RbGeB₃O₇ [Pna2₁] by HSE06 => calculated minimum direct band gap 6.70 eV, bandgap calculated with spin–orbit coupling (SOC) 6.70 eV
CdGeBi₂ [I-42d] by HSE06 => calculated band gap 0.0 eV
Ca2Au3Sb [Fmmm] by r2SCAN => ε_2^inter(3 eV) 9.1, ε_2^inter(5 eV) 6.3
La₃Ir₄Al₇ [C2/m] by r2SCAN => 5d-projected electron count per La site in the occupied bands 2.3, E_F-referenced center of mass of the occupied La 5d partial DOS -2.81 eV, 4f-projected electron count per La site in the occupied bands 0.2, E_F-referenced center of mass of the occupied La 4f partial DOS -1.91 eV, 5d-projected electron count per Ir site in the occupied bands 8.1, E_F-referenced center of mass of the occupied Ir 5d partial DOS -2.76 eV
ScNbFe4 [F-43m] by r2SCAN => reflectivity at 450 nm 55 %, reflectivity at 550 nm 59 %, reflectivity at 633 nm 62 %, reflectivity at 650 nm 62 %
SrGaSi [Pmmm] by r2SCAN => colour parameter L* 66, CIELAB red-green coordinate a* -3, CIELAB yellow-blue coordinate b* -11, CIELAB chroma C* 12
LaCo2GeP [I4mm] by r2SCAN + SOC => local orbital moment on Co for spin quantisation along the c axis 0.032 μ_B, orbital moment μ_L of Co for spins parallel to the a axis 0.032 μ_B
YRh₄Ga₂Al [R-3m] by r2SCAN => bulk modulus B 155 GPa
Zr6Bi2P [P-62m] by r2SCAN => DOS at the Fermi level 0.71 per eV per atom
Y₂Fe₂Ir₃B₄ [Fmmm] by r2SCAN => V_zz at the Y nucleus 7.30 ×10²¹ V/m², quadrupole asymmetry parameter for yttrium 0.77, V_zz at the Fe nucleus -8.05 ×10²¹ V/m², quadrupole asymmetry parameter for iron 0.29, V_zz at the B nucleus 1.05 ×10²¹ V/m², quadrupole asymmetry parameter for boron 0.75
Mg₆Pd₁₀Ag [P-31m] by r2SCAN => minimum Mg–Pd interatomic distance 2.61 Å, nearest-neighbour spacing d(Pd–Pd) 2.71 Å, minimum Pd–Ag interatomic distance 2.83 Å
Ag₅SnSe₆ [C2/m] by r2SCAN => real part of the dielectric function at 633 nm -0.56, imaginary relative permittivity (2nk) at 633 nm 4.8
Cs₂KLaBr₆ [P2₁/c] by r2SCAN+rVV10 => 5p-projected electron count per Cs site in the occupied bands 6.0, occupied Cs 5p band center relative to the valence band maximum -6.18 eV, 3p-projected electron count per K site in the occupied bands 6.0, occupied K 3p band center relative to the valence band maximum -11.36 eV, 5d-projected electron count per La site in the occupied bands 1.6, 4f-projected electron count per La site in the occupied bands 0.2
NiPd₂Sn₄ [R-3m], Sn-119 Mossbauer data by r2SCAN => average isomer shift relative to CaSnO₃ or SnO₂ 2.03 mm/s
Cu₄In₃Sn [Pmm2] by r2SCAN => ε_2^inter(0.5 eV) 149, ε_2^inter(0.75 eV) 67, ε_2^inter(1 eV) 32, ε_2^inter(1.25 eV) 17, ε_2^inter(1.5 eV) 16, ε_2^inter(2 eV) 22
Ca₃Sc₂NpN₆ [C2/m] by r2SCAN => Np-projected spin moment magnitude from a calculation with spin-orbit coupling 1.04 μ_B, total spin magnetic moment with spin-orbit coupling 0.95 μB per formula unit
ScSi₂ [I4₁/amd] by r2SCAN => mean imaginary part of the interband dielectric function from 800 to 2500 nm 30
Ba₃In₄Sn₄ [Immm] by r2SCAN (remark: elastically unstable) => 11 component of the elastic stiffness tensor in Voigt notation 59.6 GPa, 12 component of the elastic stiffness tensor in Voigt notation 31.2 GPa, 13 component of the elastic stiffness tensor in Voigt notation 24.1 GPa, 22 component of the elastic stiffness tensor in Voigt notation 51.2 GPa, 23 component of the elastic stiffness tensor in Voigt notation 23.6 GPa, 33 component of the elastic stiffness tensor in Voigt notation 60.4 GPa
SrLaAgS3 [Cmcm] by r2SCAN+rVV10 => V_zz at the Ag nucleus 3.26 ×10²¹ V/m², quadrupole asymmetry parameter for silver 0.40, V_zz at the Sr nucleus -3.48 ×10²¹ V/m², quadrupole asymmetry parameter for strontium 0.42, magnitude of the Sr quadrupole coupling constant 25.7 MHz, maximum strontium nuclear quadrupole resonance (NQR) frequency 4.22 MHz
K₂TaVO₆ [P4mm] by HSE06 => calculated band gap 2.0 eV
C₁₄H₁₇NO [P-1] by r2SCAN+rVV10 => magnitude of the N quadrupole coupling constant 4.98 MHz, maximum nitrogen nuclear quadrupole resonance (NQR) frequency 4.76 MHz
half-Heusler HfCoSb [F-43m] by r2SCAN => volume 18 A^3/atom
CaGa₄S₇ [Pmn2₁] by r2SCAN => 44 component of the elastic stiffness tensor in Voigt notation 12.4 GPa, 55 component of the elastic stiffness tensor in Voigt notation 14.2 GPa, 66 component of the elastic stiffness tensor in Voigt notation 16.1 GPa
La4Pt2Ga5 [P2/m] by r2SCAN => real part of the dielectric function at 633 nm -7.3, imaginary relative permittivity (2nk) at 633 nm 16
CsInNpCl6 [P312] by r2SCAN+U => 5f-projected electron count per Np site in the occupied bands 3.8, occupied Np 5f band center relative to the valence band maximum -1.61 eV, 3p-projected electron count per Cl site in the occupied bands 5.4, occupied Cl 3p band center relative to the valence band maximum -2.44 eV
La₂Pt₄Si₃Sb [P-4m2], Sb-121 Mossbauer data by r2SCAN => Sb isomer shift δ (vs. InSb) 1.10 mm/s, Sb quadrupole coupling constant 6.82 mm/s, V_zz at the Sb nucleus -15.6 ×10²¹ V/m², quadrupole asymmetry parameter for antimony 0.00
Zr₂FeGe₂ [C2/m] by r2SCAN => V_zz at the Fe nucleus 2.75 ×10²¹ V/m², quadrupole asymmetry parameter for iron 0.53
NbPdPt₂ [Pmmn] by r2SCAN => average Bader volume of Nb 11.9 Å^3, average Bader volume of Pd 14.8 Å^3, average Bader volume of Pt 17.6 Å^3
GdRuO3 [Pnma] by r2SCAN => V_zz at the Gd nucleus -14.8 ×10²¹ V/m², quadrupole asymmetry parameter for gadolinium 0.02, magnitude of the Gd quadrupole coupling constant 455 MHz, maximum gadolinium nuclear quadrupole resonance (NQR) frequency 228 MHz, V_zz at the Ru nucleus -12.0 ×10²¹ V/m², quadrupole asymmetry parameter for ruthenium 0.68
TiCu2Zn [Fm-3m] by r2SCAN => ε_2^inter(0.5 eV) 21, ε_2^inter(0.75 eV) 31, ε_2^inter(1 eV) 36, ε_2^inter(1.25 eV) 27, ε_2^inter(1.5 eV) 21, ε_2^inter(2 eV) 12
In₃Ga₂Bi₄ [C2/m] by r2SCAN+rVV10 => ε_2^inter(0.5 eV) 133, ε_2^inter(0.75 eV) 81, ε_2^inter(1 eV) 70, ε_2^inter(1.25 eV) 59, ε_2^inter(1.5 eV) 45, ε_2^inter(2 eV) 32
LaAgTeSe [R-3m] by r2SCAN+rVV10 => in-plane (ab) hole effective mass 0.92 m0, m_h* along c 1.8 m0